Simulation summary

[r2SCAN] WFeAl2Si2 (Pmma): bulk modulus B = 184 GPa
[r²SCAN+rVV10] La3SbTe3 (P213): bulk modulus B = 57 GPa